Simulation summary

formula; case; functional; remark; energy of the transition state less that on the clean surface, both relative to the gas [eV]
reaction Ru(CH2CHCH2)2(cod)* + O* → Ru(CH2CHCH2)2* + cyclo[CH(O)CH2CH2CHCHCH2CH2CH]* on Ru(0001) precovered with 7.5 O per nm²; 1.59 nm² cell, cod: 1,5-cyclooctadiene; rev-vdW-DF2; "this method missed its lab check on clean surfaces' barriers; only an estimate, as no saddle converged; the clean surface's cell may differ in width; the clean surface's value is doubtful"; 2.36
the reaction Ir(MeCp)(cod)* → Ir(cod)* + (MeCp)* on Ir(111) precovered with 5.6 NH per nm²; 1.61 nm² cell, cod: 1,5-cyclooctadiene; RPBE//rev-vdW-DF2; "the layer has a lower arrangement that the search missed; the search may have missed a lower arrangement of the layer; DFT didn't follow the whole path; it binds differently on the clean surface; the clean surface's value is doubtful"; 1.36
fluorine-assisted abstraction N2H4* + F* → NH2NH* + HF* on Rh(111) precovered with 9.9 F per nm²; in-plane cell area 1.01 nm²; optB88-vdW//rev-vdW-DF2; "the same calculation in rev-vdW-DF2 missed its lab check on clean surfaces' barriers; it binds differently on the clean surface"; -0.83
the reaction Ni(tmeda)Cl2* + H* → Ni(tmeda)Cl* + HCl* on Ni/Si-terminated NiSi(111) precovered with 2.6 H per nm²; 1.54 nm² cell, tmeda: tetramethylethylenediamine; RPBE//rev-vdW-DF2; "it binds differently on the clean surface; the clean surface's cell may differ in width; the clean surface's value is doubtful"; 0.52
SiH2Cl2(ads) → SiHCl2(ads) + H(ads) on acac-precovered (2.6 nm⁻²) Co/Si-terminated CoSi(100); 1.56 nm² cell, acac: acetylacetonate; rev-vdW-DF2; "this method missed its lab check on clean surfaces' barriers; it binds differently on the clean surface; the clean surface's cell may differ in width"; 1.10
the reaction Si2H6* → SiH3SiH2* + H* on Si-terminated NiSi2(111) precovered with 15.6 Si per nm²; 1.15 nm² cell; RPBE//rev-vdW-DF2; it binds differently on the clean surface; 0.23
surface reaction Al(CH3)2Cl* → Al(CH3)2* + Cl* over NiAl(110) (Al/Ni termination) at an iPr-dad coverage of 1.2 per nm²; 1.64 nm² cell, iPr-dad: 1,4-diisopropyl-1,4-diazabutadiene; r²SCAN+rVV10//rev-vdW-DF2; "the same calculation in rev-vdW-DF2 missed its lab check on clean surfaces' barriers; the saddle has no imaginary mode on a rigid slab; the clean surface's cell may differ in width"; -0.24
reaction Cu(Me-amd)* → Cu* + Me-amd* on Al-terminated θ-CuAl2(001) precovered with 6.8 CH3 per nm²; 1.46 nm² cell, Me-amd: N,N'-dimethylacetamidinate; r²SCAN+rVV10//rev-vdW-DF2; "the same calculation in rev-vdW-DF2 missed its lab check on clean surfaces' barriers; the saddle has no imaginary mode on a rigid slab; the surface itself rearranges; the layer rearranges into a higher form than its reference, and a lower one may exist; the clean surface was searched harder than the layer"; 0.61
*SiH(CH3)3 → *Si(CH3)3 + *H on Mo(110) predosed with iodine to 5.3 atoms nm⁻²; in-plane cell area 1.12 nm²; r²SCAN+rVV10//rev-vdW-DF2; "the same calculation in rev-vdW-DF2 missed its lab check on clean surfaces' barriers; the clean surface's value is doubtful; it binds differently on the clean surface"; 0.53
reaction H2* → 2 H* on Si-terminated TaSi2(10-12) precovered with 15.7 H per nm²; in-plane cell area 1.53 nm²; rev-vdW-DF2; "this method missed its lab check on clean surfaces' barriers; the layer has a lower arrangement that the search missed; the surface itself rearranges; counts from the reactant's rearranged layer; the search may have missed a lower arrangement of the layer; DFT didn't follow the whole path; the clean surface's value is doubtful"; 0.45
the reaction RuCl4* → RuCl3* + Cl* on Ru/Si-terminated CsCl-type RuSi(110) precovered with 4.1 N(CH3)2 per nm²; 0.97 nm² cell; r²SCAN+rVV10//rev-vdW-DF2; "the same calculation in rev-vdW-DF2 missed its lab check on clean surfaces' barriers; the saddle has no imaginary mode on a rigid slab; the surface itself rearranges; the layer rearranges into a higher form than its reference, and a lower one may exist; may be bound too weakly, as this method favours another spin"; 2.98
reaction Rh(CH2CHCH)* → Rh* + CH2CHCH* on Al/Rh-terminated RhAl(110) precovered with 11.9 Al per nm²; in-plane cell area 1.01 nm²; r²SCAN+rVV10//rev-vdW-DF2; "the same calculation in rev-vdW-DF2 missed its lab check on clean surfaces' barriers; the saddle has no imaginary mode on a rigid slab; the surface itself rearranges; it binds differently on the clean surface"; -3.08